Simulation summary

Q: What does r2SCAN give for the (100) boundary between ferroelectric domains with polarizations 180° apart in tetragonal PbTiO3 (at -2% biaxial strain across the polar axis) (remark: the same calculation in r2SCAN+rVV10 missed its lab check)?
A: The wall width 2ξ of a tanh profile is 2.1 Å.

Q: What does optB88-vdW//rev-vdW-DF2 give for the reaction PhEt* → cyclo[C(CHCH3)CHCHCHCHCH]* + H* on Mo(111) (PhEt: ethylbenzene) (remark: the same calculation in rev-vdW-DF2 missed its lab check)?
A: The activation barrier from the adsorbed reactant is 0.30 eV and the energy of the transition state relative to the gas-phase reactant is -1.58 eV.

Q: What does HSE06 give for a V_O-V_O pair in alpha-quartz silicon dioxide (charge -1, spin 1/2, about C2 symmetry, nucleus: O with 2 Si at 1.60 to 1.68 Å, 3.83 Å from the atom with the most spin, mean of 2 alike)?
A: The principal ¹⁷O hyperfine value (smallest in size) is -39.8 MHz, the principal ¹⁷O hyperfine value (middle in size) is -40.9 MHz, the principal ¹⁷O hyperfine value (largest in size) is -61.6 MHz and the core-polarization part of the isotropic ¹⁷O hyperfine coupling is 4.74 MHz.

Q: What does LAK on r2SCAN geometries give for an In atom (bonded to 5 O at 2.05 to 2.17 Å) in InGaZnO4 in a low-density amorphous state at 5.24 g/cm³ (defect-free, quenched sample 7) (remark: such values missed their lab check, which had only other elements; a learned potential made the glass)?
A: The quadrupole coupling C_Q of ¹¹⁵In is 203 MHz.

Q: What does LAK on r2SCAN geometries give for an O atom (bonded to 1 In and 3 Zn; 2.59 Å from the defect) at an O vacancy holding one H (charge +1; as H on metal; the missing O was bonded to 1 In and 3 Zn; nearest metals Zn at 1.7 Å, In at 2.2 Å, Zn at 2.4 Å, Zn at 2.5 Å and In at 3.3 Å) in amorphous In-Zn oxide (In:Zn = 1:1) (remark: such values missed their lab check; a learned potential made the glass)?
A: The quadrupole coupling C_Q of ¹⁷O is -3.41 MHz.

Q: What does transition-state theory on r2SCAN+rVV10 give for the reaction Ge-S + H2O → Ge-OH + H-S of one molecule with one Ge-S bond in amorphous GeS2 (at one 2.26 Å bond picked as typical, with the attacked Ge bonded to 4 S, and the leaving S to 2 Ge at an angle of 82° to the bond) (remark: not checked against measurements; a learned potential made the glass; may be several orders of magnitude too high; no tunnelling or back reaction)?
A: The log10 of the rate constant in s⁻¹ (once the molecule is beside the bond, 25 °C) is -1.6 and the log10 of the rate per bond in s⁻¹ (in equilibrium with the gas at 1 bar, 25 °C) is -8.7.

Task: estimate the harmonic transition-state theory on optB88-vdW//rev-vdW-DF2 result for the reaction Al(C2H5)3* → Al(C2H5)2* + C2H5* on Al-terminated θ-CuAl2(001) precovered with 1.1 dmap per nm² (1.83 nm² cell, dmap: 1-dimethylamino-2-propoxide) (remark: the same calculation in rev-vdW-DF2 missed its lab check on clean surfaces' barriers; it may split as it lands; the saddle has no imaginary mode on a rigid slab; the saddle is mainly another motion than the bond's breaking; may be too fast, as any rise to the separated fragments isn't counted).
Answer: log10 of the forward rate constant in s⁻¹ (200 °C) 8.7, log10 of the forward rate constant in s⁻¹ (300 °C) 9.3 and log10 of the forward rate constant in s⁻¹ (400 °C) 9.7

Q: What does HSE06 at r2SCAN's lattice give for interstitial C in monoclinic HfO2 [P21/c] (charge +1, C1 symmetry, local vibrational mode: the highest of 2) (remark: its lab check passed, but had no case like this)?
A: The harmonic wavenumber is 1059 cm-1.

Q: What does r2SCAN with HSE06 band edges give for a Zn_i center in α-beryllia (in the growth that favours it most, with chemical potentials relative to the elements of 0 eV for Zn) (remark: a lower state may be missing; the guest may have taken a host atom's site; not checked against measurements)?
A: The formation energy with Fermi level at valence band top (charge +2) is -0.98 eV, the formation energy with Fermi level at valence band top (charge +1) is 4.71 eV and the formation energy with Fermi level in mid gap is 8.59 eV.

Q: What does r2SCAN on r2SCAN+rVV10 geometries give for a free-standing (100) film of 6 cation layers cut from rutile (P42/mnm) TiO2 (2×2 cell, with 3 × (O replaced by NH) on each face per 54 Å² cell) (remark: not checked against measurements; these methods wrongly put other TiO2 phases below rutile)?
A: The energy relative to the bulk rutile (P42/mnm) phase and free NH3 and H2O at 0 K is 538.1 meV per cation.

Task: estimate the r2SCAN+rVV10 result for wurtzite AlN with Ca on 2.08% of the cation sites and O on 2.08% of the anion sites (stress-free, one quasi-random Al47CaN47O cell).
Answer: mean Born effective charge of Al (perpendicular to c) 2.53 e, mean Born effective charge of Al (along c) 2.68 e, mean Born effective charge of Ca (perpendicular to c) 2.22 e, mean Born effective charge of Ca (along c) 2.33 e, mean Born effective charge of N (perpendicular to c) -2.53 e and mean Born effective charge of N (along c) -2.68 e

Q: What does PBEsol give for the band of the Ge-H stretch of GeH bonded to Ge and two Si (one mode per cell) at the reacting site after the step H2O(g) → OH* + H* (at the two atoms of one dimer (bare Ge and bare Ge)) on otherwise H-passivated Si(001)-(2×1) surface (2.4 nm² cell) (remark: the product may have lower forms)?
A: The harmonic wavenumber is 2012 cm-1.

Task: estimate the HSE06 result for the H-decorated N dangling bond at an Si–N–Si site close to the Si4O5N2-on-Si(001) interface (4.5 Å into the amorphous Si4O5N2 from interface 2) (remark: one site in one model; a lower structure may be missing; not checked against measurements).
Answer: passivation reaction energy (negative if exothermic) exchanging atoms with H2 molecules (Fermi level at mid-gap of Si) -1.85 eV

Q: What does rev-vdW-DF2 give for TiCl4* dissociation to TiCl3* + Cl* over Si-terminated TiSi(210) (lattice constants b < c < a)?
A: The Ti-Cl distance in the transition state (breaking bond) is 2.88 Å, the magnitude of the transition state's imaginary frequency (rigid slab) is 49 cm-1, the net Bader charge on the adsorbate in the transition state is -1.04 e and the zero-point correction to the forward barrier is -0.02 eV.

Q: What does r2SCAN + a Boltzmann size-effect model give for L21 Ni2ScAl (averaged over orientations, single crystal with fully diffuse surfaces) (remark: not checked against measurements; its bulk resistivity comes from a calculation that missed its lab check)?
A: The square-wire resistivity at 295 K (5 nm wide) is 33.6 μΩ cm, the square-wire resistivity at 295 K (10 nm wide) is 23.1 μΩ cm, the square-wire resistivity at 295 K (20 nm wide) is 18.1 μΩ cm and the square-wire resistivity at 295 K (50 nm wide) is 15.3 μΩ cm.

Q: What does r2SCAN + T-matrix and Boltzmann transport give for a Ni_i center in zinc-blende GeSi [F-43m] (ordered model, neutral, 1e20 defects/cm³) (remark: this method missed its lab check; the real, disordered material conducts heat much less well; rough, as an atom is too loosely held to be harmonic)?
A: The lattice thermal conductivity at 200 K is 76.8 W/(m K), the lattice thermal conductivity at 400 K is 44.0 W/(m K) and the lattice thermal conductivity at 600 K is 32.8 W/(m K).

Task: estimate the DLPNO-CCSD(T)/CBS//B3LYP-D4 plus ωB97M-V/SMD solvation result for neutral aqueous hydrolysis of SiH3–GeH3 (a cluster mimicking SiGe) at the Si–Ge bond (3 further explicit waters, in pure water, direct path with no adduct) (remark: this method missed its lab check; in ωB97M-V/SMD it lies below a neighboring minimum, so is no barrier from that side).
Answer: Gibbs energy of the second transition state relative to the separated reactants (2 H transfers, 25 °C) 99.1 kJ/mol

Task: estimate the r2SCAN ΔSCF on r2SCAN+rVV10 geometries result for a surface O atom (bonded to 2 Al, and to In of the adsorbate; accepting an H bond from O; level with the adsorbate-free surface's top heavy atom) beside the adsorbed product of the step O-H* + InMe3 → O-InMe2* + CH4 on hydroxylated α-Al2O3(0001) (15.3 bridging OH/nm²) (coverage 0.73 per nm²) (remark: its lab check passed, but had no case like this; the product may have lower forms).
Answer: core-level O 1s binding energy (from the vacuum level of the adsorbate-free surface, calibrated to one measured line) 533.60 eV, core-level O 1s binding-energy shift (relative to the substrate's own line) -0.64 eV, initial-state part of the O 1s shift (relative to the substrate's own line) -0.54 eV and final-state (screening) part of the O 1s shift (relative to the substrate's own line) -0.10 eV

Q: What does harmonic transition-state theory on rev-vdW-DF2 give for the reaction Ta(CH3)3Cl* → Ta(CH3)2Cl* + CH3* on N-terminated ε-TaN(10-11) (remark: this method missed its lab check on barriers)?
A: The log10 of the forward rate constant in s⁻¹ (200 °C) is 8.1, the log10 of the forward rate constant in s⁻¹ (300 °C) is 9.0, the log10 of the forward rate constant in s⁻¹ (400 °C) is 9.5 and the log10 of the backward rate constant in s⁻¹ (300 °C, per site at unit coverages) is 3.6.

Task: estimate the BEEF-vdW on rescaled rev-vdW-DF2 geometries result for Br in place of one Si atom in the top plane of the Si-terminated MnP-type RhSi(011) surface (axes b < a < c) (remark: the same calculation in rev-vdW-DF2 missed its lab check on pure metals; reference state: a whole plane shifted sideways, so it may depend on the slab's size).
Answer: segregation energy (from the like site 4.2 Å deep, negative if this site is favored) -3.07 eV

Task: estimate the rev-vdW-DF2 result for the reaction Mo(C6H6)2* → Mo(cyclo[CCHCHCHCHCH])(C6H6)* + H* on Mo/N-terminated β-Mo2N(001) (remark: this method puts whole depositions too far uphill).
Answer: reaction energy (each species adsorbed separately) -2.91 eV

Task: estimate the r2SCAN result for Pd migration by the interstitial mechanism in 4H-SiC [P63mc] (path: the lowest for long-range travel within one plane, charge 0) (remark: not checked against measurements).
Answer: migration barrier 0.83 eV

Task: estimate the HSE06 result for a C_N-H_i pair in wurtzite aluminum nitride (in its lowest form at each charge) (remark: the pair may not be bound; not checked against measurements).
Answer: relaxation volume (charge -2, Fermi level at the valence band top) 8.8 Å³, relaxation volume (charge -2, Fermi level at the conduction band bottom) -5.2 Å³, slope of the formation energy with tensile biaxial strain in the (001) plane (charge -2, Fermi level at the valence band top) -339 meV/%, slope of the formation energy with tensile strain under uniaxial stress along [100] (charge -2, Fermi level at the valence band top, minimum over orientations) -122 meV/% and slope of the formation energy with tensile strain under uniaxial stress along [100] (charge -2, Fermi level at the valence band top, maximum over orientations) -118 meV/%

Task: estimate the r2SCAN result for an O atom (bonded to 4 Zn; 2.66 Å from the defect) at an O vacancy holding one H (charge -1; as H on metal; the missing O was bonded to 4 Zn; nearest metals Zn at 1.9 Å, Zn at 2.1 Å, Zn at 2.1 Å, Zn at 2.8 Å and Zn at 3.0 Å) in amorphous mixed oxide of indium, gallium and zinc in the atomic proportions 1:1:4 (remark: such values missed their lab check; a learned potential made the glass; it may ionize in a larger cell; metals trap two of the electrons, and in HSE06 such forms are almost never as stable as charge +1).
Answer: quadrupole coupling C_Q of ¹⁷O -3.61 MHz and field-gradient asymmetry η 0.79

Q: What does optB88-vdW//r2SCAN+rVV10 give for the reaction O-H* + Si(nPr)(OMe)3 → O-Si(nPr)(OMe)2* + MeOH (Si(nPr)(OMe)3 = trimethoxy(propyl)silane) on Cu native-oxide surrogate, Cu2O(100) with 5.6 bridging OH per square nanometer (1.43 nm² cell) (remark: not checked against measurements)?
A: The reaction energy (from the separated reactants to the adsorbed products) is -1.40 eV, the reaction energy (from the separated reactants to the separated products) is -0.78 eV and the desorption energy of the gaseous product is 0.62 eV.

Task: estimate the RPBE result for Ta substituting for Ni at the Σ3 (112)[1-10] symmetric tilt grain boundary in CsCl-type NiAl (one solute atom per 0.80 nm²) (remark: not checked against measurements).
Answer: Rice-Wang change in the work of separation per solute atom (negative if embrittling) (solute left where the cleavage finds it) 0.31 eV

Q: What does RPBE on rescaled rev-vdW-DF2 geometries give for Ge substituting for one Ta atom at a depth of 1.3 Å in Al-terminated Al3Ta(110) (Ge relaxes off the site) (remark: the same calculation in rev-vdW-DF2 missed its lab check on pure metals)?
A: The substitution energy (Ge taken from solid Ge, Ta returned to solid Ta) is 1.85 eV and the segregation energy (from the like site 4.0 Å deep, negative if this site is favored) is -0.41 eV.

Task: estimate the PBE0-D3(BJ) result for gaseous BCl(NMe2)2.
Answer: B-Cl distance (centre to ligand) 1.804 Å, B-N distance (centre to ligand) 1.413 Å, intrinsic atomic orbital charge on the central B 0.30 e and Bader charge on the central B 2.18 e

Task: estimate the ωB97M-V//r2SCAN+rVV10 result for the reaction [C2H3O2]* + Hf(MeCp)2Me2 → Me* + [C2H3O2]Hf(MeCp)2Me (Hf(MeCp)2Me2 = dimethylbis(methylcyclopentadienyl)hafnium) at a full inhibitor layer of acetic acid (bound by AcOH + NH2* → C2H3O2* + NH3; 4.3 per nm²), less one molecule per cell, on amorphous Si3N4 surface with 4.3 NH2 nm⁻² and 4.3 NH nm⁻² (1.16 nm² cell) (remark: not checked against measurements; its edge-sharing tetrahedra may be unusually reactive; one patch of a glass that a learned potential made; the slab has a lower form).
Answer: reaction energy (from the separated reactants to the adsorbed products) -1.68 eV and reaction energy (from the separated reactants to the separated products) -0.74 eV

Q: What does ωB97M-V/SMD//B3LYP-D4 give for Ga–As oxidation by Br2(aq) in GaAs modeled as the GaCl2(H2O)-AsH2 cluster (3 further explicit waters, etchant at 1 mol/L, multistep oxidation) (remark: this method missed its lab check; includes the metal's uptake of water; the metal may hold too few waters)?
A: The electronic energy of the fourth transition state relative to the separated reactants (Ga-Br forms and As-Br breaks) is -193.8 kJ/mol, the electronic energy of the fourth intermediate relative to the separated reactants (with the bond whole and a new group other than water on the metal after the oxidant has split) is -196.9 kJ/mol, the electronic energy of the fifth transition state relative to the separated reactants (H transfer) is -196.8 kJ/mol, the electronic energy of the fifth intermediate relative to the separated reactants (with the bond whole and a new group other than water on the metal after the oxidant has split) is -220.7 kJ/mol, the electronic energy of the sixth transition state relative to the separated reactants (As-Br forms and H transfer) is -194.2 kJ/mol and the electronic energy of the sixth intermediate relative to the separated reactants (with the bond whole and a new group other than water on the metal after the oxidant has split) is -219.1 kJ/mol.

Q: What does r2SCAN give for a Zn atom (bonded to 4 O; 3.52 Å from the defect) at an O vacancy holding one H (charge -1; as H on metal; the missing O was bonded to 3 In and 1 Ga; nearest metals Ga at 2.0 Å, In at 2.3 Å, In at 2.3 Å, In at 2.8 Å and Zn at 3.5 Å) in amorphous In-Ga-Zn oxide (In:Ga:Zn = 3:2:1) (remark: not checked against measurements; a learned potential made the glass; it may ionize in a larger cell; metals trap two of the electrons, and in HSE06 such forms are almost never as stable as charge +1; includes a lasting rearrangement of the glass; without the cell's charged background, about 0.2 eV higher per unit of positive charge; with the core hole its sign may differ)?
A: The initial-state Zn 1s binding-energy shift (relative to its element's mean in the defect-free film) is 0.61 eV and the initial-state Zn 1s binding-energy shift (relative to the same atom without the defect) is 0.09 eV.

Q: What does a collision-limit estimate on ωB97M-V//PBE0-D3(BJ) give for the gas-phase reaction ZrCp(OEt)3 → ZrCp(OEt)2 + OEt (remark: not checked against measurements)?
A: The log10 of an upper bound on the high-pressure rate constant in s⁻¹ (200 °C) is -28.4, the log10 of an upper bound on the high-pressure rate constant in s⁻¹ (300 °C) is -19.9 and the log10 of an upper bound on the high-pressure rate constant in s⁻¹ (400 °C) is -13.9.